{"formula": "indium zinc oxide (amorphous, 1 In per 1 Zn)", "case": "O atom (neighbours Zn at 1.92 Å (which has 3 O), In at 2.21 Å (6 O), In at 2.22 Å (5 O), In at 2.48 Å (4 O); 2.47 Å from the defect) at an O vacancy holding one H (charge +1; as H on metal; the missing O was bonded to 1 In and 2 Zn; nearest metals Zn at 1.8 Å, In at 2.1 Å, Zn at 2.4 Å, Zn at 3.4 Å and Zn at 3.5 Å)", "xc": "LAK on r2SCAN geometries", "remark": "such values missed their lab check; a learned potential made the glass; the structure isn't a minimum in HSE06", "C_Q(¹⁷O) [MHz]": -3.00, "quadrupolar asymmetry": 0.28}